DFT results

Calculations on SiHMe3 adsorbed on bare TiN(111), ending in Ti (associative (non-dissociative) adsorption at 1.08 nm⁻²) with r2SCAN+rVV10 (remark: this method missed its lab check; the slab's magnetism is unchecked; the slab's magnetism is probably much exaggerated; at best metastable, as a reacted form is lower in r2SCAN+rVV10) yield an E_ads (negative for stable adsorption) of -1.02 eV.
With r2SCAN+rVV10, we obtain for AlCl3 on a distorted clean cubic TaN(100) surface (associative (non-dissociative) adsorption at 0.65 nm⁻²) (remark: this method missed its lab check; the thin slab distorts; counts from the monomer, though the vapour can be largely dimers; the surface is metastable, as it has a lower form) an E_ads (negative for stable adsorption) of -3.39 eV.